An O atom (bonded to 3 Zn; 3.72 Å from the defect) at interstitial H (charge -1; as H on metal; nearest metals Zn at 1.6 Å, Zn at 1.8 Å, Zn at 3.1 Å, Zn at 3.2 Å and Ga at 3.3 Å) in a-GaZnO (Ga:Zn = 1:5) was studied in DFT-r2SCAN (remark: such values missed their lab check; a learned potential made the glass; usually not the lowest form at this charge), where its ¹⁷O quadrupolar coupling constant C_Q equals 4.72 MHz and its asymmetry parameter η of the electric field gradient tensor equals 0.27.

An O atom (bonded to 3 In and 1 Zn; 2.95 Å from the defect) at an O vacancy holding one H (charge +1; as H on metal; the missing O was bonded to 1 In and 2 Ga; nearest metals Ga at 1.6 Å, In at 2.5 Å, Ga at 2.8 Å, Ga at 2.8 Å and In at 3.2 Å) in non-crystalline In–Ga–Zn oxide with [In]:[Ga]:[Zn] = 2:3:1 was studied in LAK on r2SCAN geometries (remark: such values missed their lab check; a learned potential made the glass; includes a lasting rearrangement of the glass), where its ¹⁷O quadrupolar coupling constant C_Q equals 2.42 MHz.

An O atom (bonded to 2 In and 1 Zn at 2.02 to 2.34 Å) in amorphous In-Zn oxide (In:Zn = 2:1) (defect-free, quenched sample 6) was studied in LAK on r2SCAN geometries (remark: such values missed their lab check; a learned potential made the glass), where its ¹⁷O quadrupolar coupling constant C_Q equals -4.86 MHz.

An O atom (of a hydroxyl; neighbours Zn at 1.94 Å (which has 4 O), Zn at 2.03 Å (4 O), In at 2.49 Å (4 O); H at 0.979 Å; 0.98 Å from the defect) at interstitial H (charge -1; as a hydroxyl; nearest metals Zn at 2.3 Å, Zn at 2.4 Å, In at 3.0 Å, Ga at 3.0 Å and In at 3.0 Å) in a-InGaZnO4 obtained at a quenching rate of 270 K ps⁻¹ was studied in DFT-r2SCAN (remark: such values missed their lab check; a learned potential made the glass; metals trap two of the electrons, and in HSE06 such forms are almost never as stable as charge +1), where its ¹⁷O quadrupolar coupling constant C_Q equals -5.45 MHz and its asymmetry parameter η of the electric field gradient tensor equals 0.35.

Within DFT-r2SCAN, an O atom (bonded to 3 Ga; 2.74 Å from the defect) at an O vacancy holding one H (charge -1; as H on metal; the missing O was bonded to 2 In and 2 Ga; nearest metals In at 1.8 Å, Ga at 2.0 Å, In at 2.1 Å, Ga at 2.5 Å and Ga at 3.7 Å) in a-InGaO (In:Ga = 1:2) (remark: such values missed their lab check; a learned potential made the glass; metals trap two of the electrons, and in HSE06 such forms are almost never as stable as charge +1) is found to have a ¹⁷O quadrupolar coupling constant C_Q of 5.72 MHz and an asymmetry parameter η of the electric field gradient tensor of 0.13.

An O atom (bonded to 1 In and 2 Ga at 1.82 to 2.11 Å) in non-crystalline In–Ga–Zn oxide with [In]:[Ga]:[Zn] = 2:1:1 (defect-free, quenched sample 8) was studied in LAK on r2SCAN geometries (remark: such values missed their lab check; a learned potential made the glass), where its ¹⁷O quadrupolar coupling constant C_Q equals 5.75 MHz.

Within DFT-r2SCAN, an O atom (neighbours Zn at 1.86 Å (which has 4 O), Zn at 1.91 Å (5 O), In at 2.04 Å (5 O); H at 2.17 Å; 2.16 Å from the defect) at an O vacancy with one H 2.5 Å away (charge -1; as H on metal; the missing O was bonded to 1 In and 3 Zn; the metals nearest to the vacant site are Zn at 1.5 Å, Zn at 1.7 Å, In at 2.1 Å, Zn at 2.1 Å and Zn at 3.1 Å) in a-InZnO (In:Zn = 1:3) (remark: such values missed their lab check; a learned potential made the glass; it may ionize in a larger cell; metals trap two of the electrons, and in HSE06 such forms are almost never as stable as charge +1) is found to have a ¹⁷O quadrupolar coupling constant C_Q of 4.52 MHz and an asymmetry parameter η of the electric field gradient tensor of 0.36.

Within LAK on r2SCAN geometries, an O atom (bonded to 1 In and 3 Zn; 2.83 Å from the defect) at interstitial H (charge -1; as a hydroxyl; nearest metals Zn at 2.2 Å, Zn at 2.2 Å, Zn at 2.6 Å, In at 2.7 Å and In at 2.9 Å) in a-InZnO (In:Zn = 1:2) (remark: such values missed their lab check; a learned potential made the glass; it may ionize in a larger cell; metals trap two of the electrons, and in HSE06 such forms are almost never as stable as charge +1) is found to have a ¹⁷O quadrupolar coupling constant C_Q of -0.81 MHz.

Within DFT-r2SCAN, an O atom (bonded to 2 Ga and 2 Zn; 3.23 Å from the defect) at an O vacancy holding one H (charge -1; as H on metal; the missing O was bonded to 2 Ga and 1 Zn; nearest metals Ga at 1.4 Å, Ga at 2.1 Å, Zn at 2.6 Å, Ga at 2.9 Å and Ga at 3.1 Å) in non-crystalline In–Ga–Zn oxide with [In]:[Ga]:[Zn] = 1:2:1 (remark: such values missed their lab check; a learned potential made the glass; it may ionize in a larger cell; metals trap two of the electrons, and in HSE06 such forms are almost never as stable as charge +1) is found to have a ¹⁷O quadrupolar coupling constant C_Q of -2.98 MHz and an asymmetry parameter η of the electric field gradient tensor of 0.69.

Within DFT-r2SCAN, an O atom (bonded to 1 In and 3 Zn; 2.89 Å from the defect) at an O vacancy (charge +2; the missing O was bonded to 2 In and 2 Zn; nearest metals Zn at 2.0 Å, In at 2.4 Å, Zn at 2.6 Å, In at 2.9 Å and Zn at 3.3 Å) in a-InZnO (In:Zn = 1:5) (remark: such values missed their lab check; a learned potential made the glass) is found to have a ¹⁷O quadrupolar coupling constant C_Q of -3.15 MHz and an asymmetry parameter η of the electric field gradient tensor of 0.77.

Within LAK on r2SCAN geometries, an O atom (bonded to 2 In, 1 Ga and 1 Zn; to 1 In, 1 Ga and 1 Zn without the defect; 2.75 Å from the defect) at interstitial H (charge -1; as H on metal; nearest metals In at 1.8 Å, In at 2.0 Å, Zn at 2.4 Å, Zn at 2.7 Å and In at 3.2 Å) in non-crystalline In–Ga–Zn oxide with [In]:[Ga]:[Zn] = 2:1:2 (remark: such values missed their lab check; a learned potential made the glass; usually not the lowest form at this charge) is found to have a ¹⁷O quadrupolar coupling constant C_Q of 1.87 MHz.

An O atom (bonded to 1 Ga and 2 Zn; 2.82 Å from the defect) at an O vacancy (charge +2; the missing O was bonded to 2 Ga and 1 Zn; nearest metals Ga at 2.0 Å, Zn at 2.5 Å, Zn at 3.1 Å, Ga at 3.2 Å and Zn at 3.4 Å) in non-crystalline In–Ga–Zn oxide with [In]:[Ga]:[Zn] = 1:3:6 was studied in LAK on r2SCAN geometries (remark: such values missed their lab check; a learned potential made the glass; includes a lasting rearrangement of the glass), where its ¹⁷O quadrupolar coupling constant C_Q equals 4.89 MHz.

Within HSE06 on r2SCAN geometries, an O atom (bonded to 3 In and 1 Ga; 2.53 Å from the defect) at an O vacancy holding one H (charge -1; as H on metal; the missing O was bonded to 2 In and 2 Ga; nearest metals Ga at 1.6 Å, In at 2.1 Å, Ga at 2.2 Å, In at 2.8 Å and Zn at 3.4 Å) in non-crystalline In–Ga–Zn oxide with [In]:[Ga]:[Zn] = 3:2:1 (remark: such values missed their lab check; a learned potential made the glass; it may ionize in a larger cell; metals trap two of the electrons, and in HSE06 such forms are almost never as stable as charge +1) is found to have a ¹⁷O quadrupolar coupling constant C_Q of 2.55 MHz.

Within DFT-r2SCAN, an O atom (neighbours Ga at 1.85 Å (which has 4 O), Ga at 1.88 Å (5 O), Ga at 1.93 Å (4 O); 2.61 Å from the defect) at an O vacancy (charge 0; the missing O was bonded to 2 Ga and 1 Zn; nearest metals Ga at 1.4 Å, Zn at 1.7 Å, Ga at 1.8 Å, Zn at 3.3 Å and Ga at 3.5 Å) in a-GaZnO (Ga:Zn = 2:1) (remark: such values missed their lab check; a learned potential made the glass) is found to have a ¹⁷O quadrupolar coupling constant C_Q of 4.95 MHz and an asymmetry parameter η of the electric field gradient tensor of 0.29.

An O atom (bonded to 3 Ga; 2.80 Å from the defect) at an O vacancy holding one H (charge -1; as H on metal; the missing O was bonded to 1 In and 2 Ga; nearest metals Ga at 1.4 Å, Ga at 1.6 Å, In at 2.4 Å, Ga at 2.9 Å and Ga at 3.4 Å) in a-InGaO (In:Ga = 1:5) was studied in HSE06 on r2SCAN geometries (remark: such values missed their lab check; a learned potential made the glass; metals trap two of the electrons, and in HSE06 such forms are almost never as stable as charge +1), where its ¹⁷O quadrupolar coupling constant C_Q equals 5.75 MHz.

An O atom (bonded to 3 Ga at 1.86 to 1.92 Å) in a-GaZnO (Ga:Zn = 1:1) (defect-free, quenched sample 6) was studied in r2SCAN with semicore states (remark: such values missed their lab check; a learned potential made the glass), where its ¹⁷O quadrupolar coupling constant C_Q equals 5.57 MHz.

Within r2SCAN with semicore states, an O atom (bonded to 2 In and 1 Ga at 1.85 to 2.14 Å) in amorphous In-Ga oxide (In:Ga = 2:1) (defect-free, quenched sample 5) (remark: such values missed their lab check; a learned potential made the glass) is found to have a ¹⁷O quadrupolar coupling constant C_Q of 5.45 MHz.

Within DFT-r2SCAN, an O atom (bonded to 2 In and 1 Ga; 3.99 Å from the defect) at interstitial H (charge +1; as a hydroxyl; nearest metals In at 2.5 Å, Ga at 2.5 Å, Ga at 2.7 Å, Ga at 3.1 Å and Ga at 3.1 Å) in a-InGaO (In:Ga = 1:1) (remark: such values missed their lab check; a learned potential made the glass; includes a lasting rearrangement of the glass) is found to have a ¹⁷O quadrupolar coupling constant C_Q of 5.71 MHz and an asymmetry parameter η of the electric field gradient tensor of 0.24.

Within LAK on r2SCAN geometries, an O atom (bonded to 2 In, 1 Ga and 1 Zn at 1.88 to 2.26 Å) in non-crystalline In–Ga–Zn oxide with [In]:[Ga]:[Zn] = 5:1:3 (defect-free, quenched sample 5) (remark: such values missed their lab check; a learned potential made the glass) is found to have a ¹⁷O quadrupolar coupling constant C_Q of 3.25 MHz.

Within LAK on r2SCAN geometries, an O atom (neighbours Ga at 1.78 Å (which has 4 O), Ga at 1.86 Å (4 O), Ga at 2.10 Å (5 O); 2.37 Å from the defect) at an O vacancy holding one H (charge +1; as H on metal; the missing O was bonded to 3 Ga; nearest metals Ga at 1.9 Å, Ga at 2.2 Å, Ga at 2.2 Å, Ga at 3.2 Å and Ga at 3.4 Å) in amorphous Ga2O3 (remark: such values missed their lab check; a learned potential made the glass) is found to have a ¹⁷O quadrupolar coupling constant C_Q of 5.24 MHz and an asymmetry parameter η of the electric field gradient tensor of 0.64.

Within r2SCAN with semicore states, an O atom (bonded to 1 Ga and 2 Zn at 1.82 to 1.95 Å) in amorphous Ga-Zn oxide (Ga:Zn = 1:2) (defect-free, quenched sample 3) (remark: such values missed their lab check; a learned potential made the glass) is found to have a ¹⁷O quadrupolar coupling constant C_Q of 5.42 MHz.

An O atom (bonded to 4 In; 3.92 Å from the defect) at an O vacancy holding two H (charge +2; as one H on metal and a hydroxyl; the missing O was bonded to 2 In and 1 Zn; nearest metals Zn at 1.9 Å, In at 2.3 Å, In at 2.5 Å, Zn at 2.7 Å and In at 3.4 Å) in a-InZnO (In:Zn = 5:1) was studied in LAK on r2SCAN geometries (remark: such values missed their lab check; a learned potential made the glass), where its ¹⁷O quadrupolar coupling constant C_Q equals -1.75 MHz.

An O atom (bonded to 1 In, 1 Ga and 1 Zn; 3.33 Å from the defect) at an O vacancy (charge 0; the missing O was bonded to 1 In and 2 Ga; nearest metals Ga at 1.8 Å, In at 1.8 Å, Ga at 2.8 Å, Ga at 3.3 Å and Zn at 3.3 Å) in non-crystalline In–Ga–Zn oxide with [In]:[Ga]:[Zn] = 1:3:2 was studied in LAK on r2SCAN geometries (remark: such values missed their lab check; a learned potential made the glass), where its ¹⁷O quadrupolar coupling constant C_Q equals 4.80 MHz.

An O atom (bonded to 3 In and 1 Zn; 2.76 Å from the defect) at an O vacancy holding one H (charge +1; as H on metal; the missing O was bonded to 2 In, 1 Ga and 1 Zn; nearest metals Ga at 1.7 Å, In at 2.2 Å, In at 2.3 Å, Zn at 2.7 Å and Ga at 3.2 Å) in non-crystalline In–Ga–Zn oxide with [In]:[Ga]:[Zn] = 3:1:1 was studied in DFT-r2SCAN (remark: such values missed their lab check; a learned potential made the glass; includes a lasting rearrangement of the glass), where its ¹⁷O quadrupolar coupling constant C_Q equals -2.58 MHz and its asymmetry parameter η of the electric field gradient tensor equals 0.30.

An O atom (bonded to 2 In and 2 Zn; 3.28 Å from the defect) at an O vacancy (charge 0; the missing O was bonded to 2 In and 2 Zn; nearest metals In at 1.6 Å, In at 1.9 Å, Zn at 2.3 Å, Zn at 2.7 Å and Zn at 2.9 Å) in non-crystalline In–Ga–Zn oxide with [In]:[Ga]:[Zn] = 5:1:6 was studied in HSE06 on r2SCAN geometries (remark: such values missed their lab check; a learned potential made the glass; the sign means little, as η is near 1), where its ¹⁷O quadrupolar coupling constant C_Q equals -2.42 MHz.

An O atom (bonded to 3 In and 1 Zn; 3.99 Å from the defect) at an O vacancy holding two H (charge +2; as one H on metal and a hydroxyl; the missing O was bonded to 1 In and 2 Zn; nearest metals Zn at 1.9 Å, Zn at 2.0 Å, In at 2.1 Å, In at 3.3 Å and Ga at 3.4 Å) in non-crystalline In–Ga–Zn oxide with [In]:[Ga]:[Zn] = 3:1:2 was studied in LAK on r2SCAN geometries (remark: such values missed their lab check; a learned potential made the glass), where its ¹⁷O quadrupolar coupling constant C_Q equals 0.86 MHz.

An O atom (bonded to 1 Ga and 3 Zn; 3.88 Å from the defect) at interstitial H (charge -1; as a hydroxyl; nearest metals Zn at 2.4 Å, Zn at 2.5 Å, Ga at 2.5 Å, In at 2.8 Å and Ga at 3.0 Å) in non-crystalline In–Ga–Zn oxide with [In]:[Ga]:[Zn] = 2:1:3 was studied in HSE06 on r2SCAN geometries (remark: such values missed their lab check; a learned potential made the glass; metals trap two of the electrons, and in HSE06 such forms are almost never as stable as charge +1; includes a lasting rearrangement of the glass), where its ¹⁷O quadrupolar coupling constant C_Q equals -2.06 MHz.

An O atom (bonded to 1 In and 2 Ga at 1.85 to 2.14 Å) in amorphous In-Ga-Zn oxide (In:Ga:Zn = 1:4:1) (defect-free, quenched sample 6) was studied in LAK on r2SCAN geometries (remark: such values missed their lab check; a learned potential made the glass), where its ¹⁷O quadrupolar coupling constant C_Q equals 4.83 MHz.

An O atom (bonded to 4 In; 3.20 Å from the defect) at interstitial H (charge -1; as H on metal; nearest metals In at 1.8 Å, Zn at 2.2 Å, In at 2.8 Å, In at 3.2 Å and In at 3.2 Å) in non-crystalline In–Ga–Zn oxide with [In]:[Ga]:[Zn] = 10:1:1 was studied in HSE06 on r2SCAN geometries (remark: such values missed their lab check; a learned potential made the glass; usually not the lowest form at this charge; includes a lasting rearrangement of the glass), where its ¹⁷O quadrupolar coupling constant C_Q equals 1.12 MHz.

Within DFT-r2SCAN, an O atom (bonded to 1 In, 1 Ga and 1 Zn; 2.76 Å from the defect) at interstitial H (charge +1; as a hydroxyl; nearest metals Zn at 2.4 Å, Ga at 2.4 Å, Zn at 2.6 Å, In at 2.7 Å and Ga at 3.3 Å) in non-crystalline In–Ga–Zn oxide with [In]:[Ga]:[Zn] = 1:1:4 (remark: such values missed their lab check; a learned potential made the glass; includes a lasting rearrangement of the glass) is found to have a ¹⁷O quadrupolar coupling constant C_Q of 5.50 MHz and an asymmetry parameter η of the electric field gradient tensor of 0.31.